First-principles data

Compound; System; Functional; Remark; Ec (intrinsic, max. path slope, forward) [MV/cm]; Intrinsic Ec from the steepest slope of the path (backward) [MV/cm]
wurtzite-structure Al₀.₆₇Sc₀.₃₃N containing 4.17 at.% magnesium and 4.17 at.% silicon relative to total cations; stress-free, one quasi-random Al28Sc16Si2Mg2N48 cell, uniform polarization reversal through the layered hexagonal structure; LDA; "the same calculation in r2SCAN+rVV10 missed its lab check; real films switch at far lower fields"; 7.8; 8.0
wurtzite-structure AlN containing 8.33 at.% zinc and 8.33 at.% zirconium relative to total cations; (0001) film at +2% biaxial strain, one quasi-random Al40Zn4Zr4N48 cell, uniform polarization reversal through the layered hexagonal structure; LDA; "the same calculation in r2SCAN+rVV10 missed its lab check; real films switch at far lower fields"; 20.4; 20.8
Hf₀.₅Zr₀.₅O₂:Lu (Pca2₁, 6.25% cation-site substitution, 1.56% of O sites vacant for charge balance); (001) film at -2% biaxial strain, one quasi-random Hf15Zr15Lu2O63 cell, uniform polarization reversal with oxygen crossing the cation planes, through Pbcm; r²SCAN+rVV10; "this method missed its lab check; real films switch at far lower fields"; 19.6; 18.0
HfO₂:Gd (Pca2₁, 6.25% cation-site substitution, 1.56% of O sites vacant for charge balance); (111) film at -1% biaxial strain, one quasi-random Hf30Gd2O63 cell, uniform polarization reversal with the polar and spacer layers swapping roles; PBEsol; "the same calculation in r2SCAN+rVV10 missed its lab check; real films switch at far lower fields"; 13.7; 10.1
polar orthorhombic (Pca21) HfO2 with Al on 12.5% of the cation sites and Mo on 6.25% of the cation sites; stress-free, one quasi-random Hf26Al4Mo2O64 cell, uniform polarization reversal with oxygen crossing the cation planes, through Pbcm; LDA; "the same calculation in r2SCAN+rVV10 missed its lab check; real films switch at far lower fields"; 14.8; 16.4
wurtzite-structure AlN containing 16.7 at.% zinc and 16.7 at.% silicon relative to total cations; (0001) film at +1% biaxial strain, one quasi-random Al32Zn8Si8N48 cell, uniform polarization reversal through the layered hexagonal structure; r²SCAN+rVV10; "this method missed its lab check; real films switch at far lower fields"; 38.4; 38.4
w-ZnS:Ca with Ca at 33.3% of cation sites; stress-free, one quasi-random Zn32Ca16S48 cell, uniform polarization reversal through the layered hexagonal structure; r2SCAN; "the same calculation in r2SCAN+rVV10 missed its lab check; real films switch at far lower fields"; 18.3; 18.7
polar orthorhombic (Pca21) ZrO2 with Y on 3.12% of the cation sites, Gd on 3.12% of the cation sites and compensating vacancies on 1.56% of the O sites; stress-free, one quasi-random Zr30YGdO63 cell, uniform polarization reversal through the tetragonal structure; PBEsol; "the same calculation in r2SCAN+rVV10 missed its lab check; real films switch at far lower fields"; 7.5; 5.5
wurtzite-structure AlN containing 12.5 at.% lithium and 12.5 at.% phosphorus relative to total cations; stress-free, one quasi-random Al36Li6P6N48 cell, uniform polarization reversal through the layered hexagonal structure; PBEsol; "the same calculation in r2SCAN+rVV10 missed its lab check; real films switch at far lower fields"; 17.1; 25.4
HfO₂:Lu (Pca2₁, 6.25% cation-site substitution, 1.56% of O sites vacant for charge balance); (111) film at -2% biaxial strain, one quasi-random Hf30Lu2O63 cell, uniform polarization reversal with oxygen crossing the cation planes, through Pbcm; LDA; "the same calculation in r2SCAN+rVV10 missed its lab check; real films switch at far lower fields"; 19.1; 20.4
HfO₂:(Al,Nb) in the polar Pca2₁ phase, on 6.25% and 6.25% of cation sites respectively; (001) film at 0% biaxial strain, one quasi-random Hf28Al2Nb2O64 cell, uniform polarization reversal through the tetragonal structure; PBEsol; "the same calculation in r2SCAN+rVV10 missed its lab check; the tetragonal structure is distorted; real films switch at far lower fields"; 14.3; 15.3
polar orthorhombic (Pca21) ZrO2 with Ca on 6.25% of the cation sites and Nb on 12.5% of the cation sites; stress-free, one quasi-random Zr26Nb4Ca2O64 cell, uniform polarization reversal with oxygen crossing the cation planes, through Pbcm; PBEsol; "the same calculation in r2SCAN+rVV10 missed its lab check; real films switch at far lower fields"; 14.4; 17.8
polar orthorhombic Hf₀.₂₅Zr₀.₇₅O₂ (space group 29) with a cation-site Ti fraction of 3.12%; stress-free, one quasi-random Zr24Hf7TiO64 cell, uniform polarization reversal with the polar and spacer layers swapping roles; r²SCAN+rVV10; "this method missed its lab check; another path to the same state is lower; real films switch at far lower fields"; 15.5; 15.5
Hf₀.₅Zr₀.₅O₂:(Ca,W) in the polar Pca2₁ phase, on 3.12% and 3.12% of cation sites respectively; stress-free, one quasi-random Hf15Zr15CaWO64 cell, uniform polarization reversal with the polar and spacer layers swapping roles; r²SCAN+rVV10; "this method missed its lab check; real films switch at far lower fields"; 12.4; 10.6
wurtzite-structure ZnO containing 25 at.% sodium and 25 at.% aluminum relative to total cations; stress-free, one quasi-random Zn24Na12Al12O48 cell, uniform polarization reversal through the layered hexagonal structure; r²SCAN+rVV10; "this method missed its lab check; real films switch at far lower fields"; 15.1; 15.3
wurtzite-structure GaN containing 4.17 at.% strontium and 4.17 at.% hafnium relative to total cations; stress-free, one quasi-random Ga44Sr2Hf2N48 cell, uniform polarization reversal through the layered hexagonal structure; r2SCAN; "the same calculation in r2SCAN+rVV10 missed its lab check; real films switch at far lower fields"; 35.8; 34.5
Hf₀.₅Zr₀.₅O₂:Sr (Pca2₁, 3.12% cation-site substitution, 1.56% of O sites vacant for charge balance); (111) film at +1% biaxial strain, one quasi-random Zr16Hf15SrO63 cell, uniform polarization reversal with the polar and spacer layers swapping roles; r²SCAN+rVV10; "this method missed its lab check; real films switch at far lower fields"; 10.6; 10.3
polar orthorhombic (Pca21) HfO2 with Mg on 3.12% of the cation sites, compensating vacancies on 1.56% of the O sites and uncompensated vacancies on 1.56% of the O sites; stress-free, one quasi-random Hf31MgO62 cell, uniform polarization reversal through the tetragonal structure; r2SCAN; "the same calculation in r2SCAN+rVV10 missed its lab check; real films switch at far lower fields"; 17.2; 14.2
polar orthorhombic (Pca21) HfO2 with La on 6.25% of the cation sites and compensating vacancies on 1.56% of the O sites; (111) film at -2% biaxial strain, one quasi-random Hf30La2O63 cell, uniform polarization reversal with oxygen crossing the cation planes, through Pbcm; LDA; "the same calculation in r2SCAN+rVV10 missed its lab check; real films switch at far lower fields"; 16.7; 16.7
HfO₂:Y (Pca2₁, 12.5% cation-site substitution, 3.12% of O sites vacant for charge balance); (111) film at +2% biaxial strain, one quasi-random Hf28Y4O62 cell, uniform polarization reversal with oxygen crossing the cation planes, through Pbcm; LDA; "the same calculation in r2SCAN+rVV10 missed its lab check; real films switch at far lower fields"; 25.0; 30.5
wurtzite-structure AlN containing 8.33 at.% calcium and 8.33 at.% hafnium relative to total cations; (0001) film at +3% biaxial strain, one quasi-random Al40Ca4Hf4N48 cell, uniform polarization reversal through the layered hexagonal structure; PBEsol; "the same calculation in r2SCAN+rVV10 missed its lab check; real films switch at far lower fields"; 15.8; 15.2
Hf₀.₅Zr₀.₅O₂:Mg (Pca2₁, 6.25% cation-site substitution, 3.12% of O sites vacant for charge balance); (111) film at -2% biaxial strain, one quasi-random Hf15Zr15Mg2O62 cell, uniform polarization reversal with oxygen crossing the cation planes, through Pbcm; r²SCAN+rVV10; "this method missed its lab check; real films switch at far lower fields"; 20.9; 15.2
wurtzite-structure AlN containing 8.33 at.% magnesium and 4.17 at.% vanadium relative to total cations; stress-free, one quasi-random Al42Mg4V2N48 cell, uniform polarization reversal through the layered hexagonal structure; r²SCAN+rVV10; "this method missed its lab check; real films switch at far lower fields"; 25.5; 25.8
wurtzite Al0.67Sc0.33N with Y on 16.7% of the cation sites; (0001) film at +2% biaxial strain, one quasi-random Al24Sc16Y8N48 cell, uniform polarization reversal through the layered hexagonal structure; r2SCAN; "the same calculation in r2SCAN+rVV10 missed its lab check; real films switch at far lower fields"; 12.8; 13.1
HfO₂:Na (Pca2₁, 6.25% cation-site substitution, 4.69% of O sites vacant for charge balance); stress-free, one quasi-random Hf30Na2O61 cell, uniform polarization reversal through the tetragonal structure; r²SCAN+rVV10; "this method missed its lab check; the path passes a structure below both polar states; the tetragonal structure is distorted; real films switch at far lower fields"; 9.1; 13.3
w-GaN:Gd with Gd at 33.3% of cation sites; (0001) film at -1% biaxial strain, one quasi-random Ga32Gd16N48 cell, uniform polarization reversal through the layered hexagonal structure; r2SCAN; "the same calculation in r2SCAN+rVV10 missed its lab check; real films switch at far lower fields"; 32.5; 32.7
polar orthorhombic (Pca21) Hf0.5Zr0.5O2 with Y on 12.5% of the cation sites and W on 6.25% of the cation sites; stress-free, one quasi-random Hf13Zr13Y4W2O64 cell, uniform polarization reversal through the tetragonal structure; r²SCAN+rVV10; "this method missed its lab check; real films switch at far lower fields"; 11.4; 7.7
La- and Cl-doped o-ZrO₂ (Pca2₁), La on 3.12% of cation sites and Cl on 1.56% of anion sites; stress-free, one quasi-random Zr31LaO63Cl cell, uniform polarization reversal with oxygen crossing the cation planes, through Pbcm; LDA; "the same calculation in r2SCAN+rVV10 missed its lab check; real films switch at far lower fields"; 15.1; 14.0
polar orthorhombic (Pca21) HfO2 with Ca on 6.25% of the cation sites and Nb on 12.5% of the cation sites; stress-free, one quasi-random Hf26Nb4Ca2O64 cell, uniform polarization reversal with oxygen crossing the cation planes, through Pbcm; LDA; "the same calculation in r2SCAN+rVV10 missed its lab check; real films switch at far lower fields"; 17.8; 21.3
HfO₂:Gd (Pca2₁, 12.5% cation-site substitution, 3.12% of O sites vacant for charge balance); (001) film at 0% biaxial strain, one quasi-random Hf28Gd4O62 cell, uniform polarization reversal with the polar and spacer layers swapping roles; r²SCAN+rVV10; "this method missed its lab check; real films switch at far lower fields"; 9.9; 2.2
wurtzite AlN with Mg on 8.33% of the cation sites and Si on 8.33% of the cation sites; (0001) film at +3% biaxial strain, one quasi-random Al40Mg4Si4N48 cell, uniform polarization reversal through the layered hexagonal structure; LDA; "the same calculation in r2SCAN+rVV10 missed its lab check; real films switch at far lower fields"; 21.2; 21.1
HfO₂:(Mg,W) in the polar Pca2₁ phase, on 6.25% and 6.25% of cation sites respectively; stress-free, one quasi-random Hf28Mg2W2O64 cell, uniform polarization reversal with oxygen crossing the cation planes, through Pbcm; r²SCAN+rVV10; "this method missed its lab check; real films switch at far lower fields"; 17.3; 16.5